First-principles data

| formula | system | method | remark | removal energy at the easiest site found, with any ligands taken from the surface [eV] |
|---|---|---|---|---|
| Br-substituted H/4H-SiC(0001) (one H atop each outermost Si, 12.2 H per nm² replaced) | removal of one surface atom as SiBr(g), 0.98 nm^2 surface supercell | rev-vdW-DF2//r2SCAN+rVV10 | not checked against measurements; a rebuilt layer, which a real surface needn't reach; an upper bound; on the hexagonally stacked one of this polytype's two terraces | 5.50 |
| (10-10)-oriented wurtzite ZnO with H adsorbed on its bare surface to an areal density of 11.9 nm⁻² | removal of one surface atom as H2O(g), 1.34 nm^2 surface supercell | HSE06//r2SCAN+rVV10 | not checked against measurements; a rebuilt layer, which a real surface needn't reach; an upper bound | 1.90 |
| C(100)-(2×1):H diamond, one H per dimer atom, loaded with 2.0 adsorbed HF per nm² | removal of one surface atom as CH2(g), 1.01 nm^2 surface supercell | rev-vdW-DF2//r2SCAN+rVV10 | not checked against measurements; a rebuilt layer, which a real surface needn't reach; an upper bound | 5.99 |
| initially bare NbN(100) after substitution of 10.3 N per nm², each by 3 F | removal of one surface atom as NF3(g), 0.78 nm^2 surface supercell | RPBE//r2SCAN+rVV10 | not checked against measurements; a rebuilt layer, which a real surface needn't reach; an upper bound; the slab may be too thin | 11.32 |
| surface formed by adsorbing 8.7 HCl per nm² on hydroxylated MgO(111) with 13.1 bridging OH groups per nm² | removal of one surface atom as H2O(g), 0.92 nm^2 surface supercell | r2SCAN+rVV10 | not checked against measurements; a rebuilt layer, which a real surface needn't reach; an upper bound | 1.10 |
| germanium (110), monolayer hydrogen-terminated (one H per top Ge atom), after 8.8 H per nm² are replaced by bromine | removal of one surface atom as GeBr(g), 1.36 nm^2 surface supercell | r2SCAN+rVV10 | not checked against measurements; a rebuilt layer, which a real surface needn't reach; an upper bound | 4.01 |
| initially clean monoclinic WO3(001) with 0.9 × 10¹⁴ O atoms per cm² replaced, each by 2 F atoms | removal of one surface atom as WO2F2(g), 1.08 nm^2 surface supercell | RPBE//r2SCAN+rVV10 | not checked against measurements; an upper bound | 1.92 |
| hydroxylated monoclinic ZrO2(001), with 7.5 bridging OH per nm², after replacing 5.6 OH per nm² by F | removal of one surface atom as ZrF4(g), 1.07 nm² cell | r2SCAN+rVV10 | not checked against measurements; an upper bound | 5.81 |
| AlN(10-10) terminated by one OH per top Al and one H per top N, loaded with 8.6 HCl/nm² | removal of one surface atom as NH3(g), 0.93 nm^2 surface supercell | HSE06//r2SCAN+rVV10 | not checked against measurements; a rebuilt layer, which a real surface needn't reach; an upper bound; the starting surface has a lower form | 1.70 |
| GaN(0001), with OH on three in four of the top Ga atoms and H2O on the rest, after adsorbing 5.7 HCl per nm² | removal of one surface atom as GaCl3(g), 1.05 nm² cell | rev-vdW-DF2//r2SCAN+rVV10 | not checked against measurements; a rebuilt layer, which a real surface needn't reach; an upper bound; the polar slab has an unscreened field; the starting surface has a lower form | 3.20 |
| ZrN(100) + 1.2 S/nm² (adsorbed on the bare surface) | removal of one surface atom as Zr(g), 0.84 nm^2 surface supercell | rev-vdW-DF2//r2SCAN+rVV10 | not checked against measurements; an upper bound | 9.74 |
| Nb(110) + 1.1 Br/nm² (adsorbed on the bare surface) | removal of one surface atom as Nb(g), 0.92 nm^2 surface supercell | rev-vdW-DF2//r2SCAN+rVV10 | not checked against measurements; an upper bound | 8.54 |
| initially bare Ru(10-10), after adsorbing 1.1 N per nm² | removal of one surface atom as Ru(g), 0.92 nm² cell | r2SCAN+rVV10 | not checked against measurements; an upper bound; its electronic state is in doubt; r2SCAN+rVV10's magnetism here may be an artefact | 8.18 |
| initially bare Si(111), with adatoms and rest atoms (2×2), after adsorbing 19.5 F per nm² | removal of one surface atom as SiF2(g), 1.53 nm² cell | RPBE//r2SCAN+rVV10 | not checked against measurements; a rebuilt layer, which a real surface needn't reach; an upper bound | 1.12 |
| originally unterminated anatase TiO2(001) in which 5.5 oxygen atoms per nm² have each been exchanged for 2 fluorine | removal of one surface atom as TiF4(g), 1.28 nm^2 surface supercell | rev-vdW-DF2//r2SCAN+rVV10 | not checked against measurements; an upper bound; the starting surface has a lower form | 2.99 |
| hydroxylated bixbyite Y2O3(111), with 3.1 bridging OH per nm², after adsorbing 4.1 HCl per nm² | removal of one surface atom as YCl3(g), 1.94 nm² cell | rev-vdW-DF2//r2SCAN+rVV10 | not checked against measurements; a rebuilt layer, which a real surface needn't reach; an upper bound | 6.64 |
| β-Si3N4(0001) surface bearing 6.0 OH and 6.0 NH per nm², with 1.3 HF per nm² adsorbed | removal of one surface atom as NH3(g), 1.50 nm^2 surface supercell | r2SCAN+rVV10 | not checked against measurements; a rebuilt layer, which a real surface needn't reach; an upper bound; the starting surface has a lower form | 0.73 |
| initially bare Ir(100), after adsorbing 27.2 O per nm² | removal of one surface atom as IrO2(g), 1.18 nm² cell | rev-vdW-DF2//r2SCAN+rVV10 | not checked against measurements; a rebuilt layer, which a real surface needn't reach; an upper bound | 5.30 |
| half-monolayer (2×1)-O structure on W(110), with O in threefold-coordinated hollows, after adsorbing Cl at an areal density of 14.2 × 10¹⁴ cm⁻² | removal of one surface atom as WOCl4(g), 1.13 nm^2 surface supercell | r2SCAN+rVV10 | not checked against measurements; a rebuilt layer, which a real surface needn't reach; an upper bound | 2.17 |
| Rh(111) + 8.0 I/nm² (adsorbed on the bare surface) | removal of one surface atom as RhI3(g), 0.75 nm^2 surface supercell | rev-vdW-DF2//r2SCAN+rVV10 | not checked against measurements; an upper bound; r2SCAN+rVV10's magnetism here may be an artefact | 4.22 |
| Ta(110) + 9.8 O/nm² (adsorbed on the bare surface) | removal of one surface atom as Ta(g), 0.92 nm^2 surface supercell | RPBE//r2SCAN+rVV10 | not checked against measurements; an upper bound | 7.42 |
| Ag(111) + 10.4 Br/nm² (adsorbed on the bare surface) | removal of one surface atom as Ag(g), 0.86 nm^2 surface supercell | rev-vdW-DF2//r2SCAN+rVV10 | not checked against measurements; a rebuilt layer, which a real surface needn't reach; an upper bound | 3.29 |
| SrO-ended tetragonal SrTiO3(001) after HCl adsorption at 14.9 per nm² on the bare surface | removal of one surface atom as SrCl2(g), 1.21 nm^2 surface supercell | rev-vdW-DF2//r2SCAN+rVV10 | not checked against measurements; a lower structure may exist; a rebuilt layer, which a real surface needn't reach; an upper bound | 3.68 |
| HF-covered rutile GeO2(110) (1.9 HF/nm², initially bare) | removal of one surface atom as H2O(g), 1.07 nm^2 surface supercell | RPBE//r2SCAN+rVV10 | not checked against measurements; an upper bound; sensitive to the slab's thickness | 2.85 |
| GaAs(110) + 4.4 F/nm² (adsorbed on the bare surface) | removal of one surface atom as AsF3(g), 1.35 nm^2 surface supercell | r2SCAN+rVV10 | not checked against measurements; a rebuilt layer, which a real surface needn't reach; an upper bound | 4.73 |